Q: What does r2SCAN+U give for ZnCrO5As [Pnma, no. 62]?
A: The Pugh's ratio B/G is 1.85, the compressional wave velocity is 5.21 km s⁻¹, the transverse speed of sound is 2.92 km s⁻¹, the average sound velocity is 3.25 km s⁻¹, the Debye temperature (ΘD) is 424 K and the minimal lattice thermal conductivity (k_min) is 1.2 W/mK.

Task: estimate the r2SCAN+rVV10 result for Bi2Ba3F [Cmcm, no. 63] (remark: metallic, and in good metals electrons carry most of the heat).
Answer: Pugh's ratio B/G 1.85, compressional wave velocity 2.97 km s⁻¹, transverse speed of sound 1.67 km s⁻¹, average sound velocity 1.86 km s⁻¹, Debye temperature (ΘD) 168 K and minimal lattice thermal conductivity (k_min) 0.32 W/mK